Calculated properties

AlTe (space group P63/mmc) | r²SCAN+D3(BJ) | N(E) within ~0.2 eV of E_F: 0.223 states/eV per atom | Fermi velocity averaged over the Fermi surface: 6.014 10⁵ m/s | structural energy difference relative to the R3m form: 324.2 meV per atom
Pd3Zn (space group Pm-3m), biaxially strained by +0.75% in the (001) plane | LDA | V/N: 13.9 A^3/atom